Computed values

LaYB4 (P6/mmm) | r²SCAN | magnetization M 0.00 μ_B/atom
RbFe2O4 (C2/m, monoclinic) | r2SCAN+U | magnetization M 0.00 μ_B/atom
ScZnGa2 (P4/mmm, tetragonal) | r²SCAN | magnetization M 0.00 μ_B/atom
CeMg4As4 (C2/m, monoclinic) | PBE | magnetization M 0.00 μ_B/atom
RbCrH2O (R-3m) | r²SCAN | magnetization M 0.00 μ_B/atom
Y2BrCl2 (C2/m, monoclinic) | HSEsol | magnetization M 0.00 μ_B/atom
LiNb2N4 (Pmm2, orthorhombic) | r²SCAN | magnetization M 0.14 μ_B/atom
CeHfCo4B4 (P4/mmm) | r²SCAN | magnetization M 0.07 μ_B/atom
Lu2Ni3Si5 (Ibam, orthorhombic) | PBE | magnetization M 0.00 μ_B/atom
thorium nitride chloride (P4/nmm, tetragonal) | HSE06 | magnetization M 0.00 μ_B/atom
LiFe4Se4 (Cmm2, orthorhombic) | r²SCAN | magnetization M 0.00 μ_B/atom
CsLuS2 (R-3m, rhombohedral) | r2SCAN+rVV10 | magnetization M 0.00 μ_B/atom
manganese(III) fluoride (R-3, rhombohedral) | r2SCAN+U | magnetization M 1.00 μ_B/atom
cesium arsenate (I-43m, cubic) | r²SCAN | magnetization M 0.00 μ_B/atom
Cu6CrO8Cl (Fm-3m, cubic) | r²SCAN (remark: the magnetic order is undecided) | magnetization M 0.19 μ_B/atom
Ti5As3 (P63/mcm) | r²SCAN (remark: the magnetic order is undecided) | magnetization M 0.18 μ_B/atom
orthorhombic LuAP | r2SCAN+D3 | magnetization M 0.00 μ_B/atom
Sc2MoCo3Sb3 (P3m1) | PBE | magnetization M 0.00 μ_B/atom
BiHgS2Cl (Pnma, orthorhombic) | r2SCAN+D3 | magnetization M 0.00 μ_B/atom
Co2O(PO4) (C2/c, monoclinic) | r2SCAN+U | magnetization M 0.00 μ_B/atom
FeRh2O6 (P4_2/mnm, tetragonal) | r²SCAN | magnetization M 0.03 μ_B/atom
CsCoF6 (C2/m) | r2SCAN+U | magnetization M 0.00 μ_B/atom
CsSbTeO6 (Imma) | PBEsol | magnetization M 0.00 μ_B/atom
YScSe3 (Cmcm, orthorhombic) | r2SCAN+rVV10 | magnetization M 0.00 μ_B/atom
Lu3AuAl5 (P-62m, hexagonal) | r²SCAN | magnetization M 0.00 μ_B/atom
AgRhF4 (Cmmm, orthorhombic) | r²SCAN | magnetization M 0.00 μ_B/atom
ScPdZnSi2 (I-4m2, tetragonal) | r²SCAN | magnetization M 0.00 μ_B/atom
NaBe(CO3)(OH) (P2_1, monoclinic) | r2SCAN+rVV10 | magnetization M 0.00 μ_B/atom
PbTaO4 (Cc, monoclinic) | r2SCAN+rVV10 | magnetization M 0.00 μ_B/atom
CsFeCr2O8 (P-3) | r2SCAN+U | magnetization M 0.00 μ_B/atom
CoFe3Mo4O16 (Cm, monoclinic) | r2SCAN+U (remark: the magnetic order is undecided) | magnetization M 0.00 μ_B/atom
YCBr (C2/m, monoclinic) | r2SCAN+rVV10 | magnetization M 0.00 μ_B/atom